Computed values

Crystal, System, Functional, Remark, "Segregation energy of gallium relative to the middle of the film, negative if favourable [eV per Ga]"
"a free-standing (0001) film of 7 cation layers cut from α (corundum, R-3c) Al2O3", "indexed on a 4.8 × 4.8 × 13.0 Å cell, 2×2 cell, bare, doped with 1 Ga for Al per 78 Å² cell, dopants in the second cation layer", r²SCAN on r²SCAN+rVV10 geometries, the same calculation in r2SCAN+rVV10 missed its lab check, 0.019
unsupported (10-10) nanosheet of 6 cation layers taken from the wurtzite polymorph of AlN (P6_3mc), "3×2 cell, bare, doped with 1 Ga for Al per 92 Å² cell, dopants in the outermost cation layer", PBEsol on r²SCAN+rVV10 geometries, the same calculation in r2SCAN+rVV10 missed its lab check, -0.370